Calculated properties

Within PBEsol, TiSnPb$_2$O$_6$ in P4/mmm is found to have a formation energy from the elements of -1.9 eV atom⁻¹. Sn$_2$RbCsI$_6$ in P4/mmm was studied in r2SCAN (remark: doubtful: it includes the strain energy of another functional's geometry), where its formation energy from the elements equals -1.1 eV atom⁻¹. PbGe$_9$ in R3m was studied in PBE (remark: doubtful: it includes the strain energy of another functional's geometry), where its formation energy from the elements equals 0.1 eV atom⁻¹. Within PBE, Sc5InN6 in P4/mmm (remark: doubtful: it includes the strain energy of another functional's geometry) is found to have a formation energy from the elements of -1.5 eV atom⁻¹.